Simulation summary

formula, space group, case, functional, work function [eV]
tetragonal LaCo4B4, P42/n, "(110) slab, outermost layer half a layer of La, subsurface B", DFT (r2SCAN), 2.1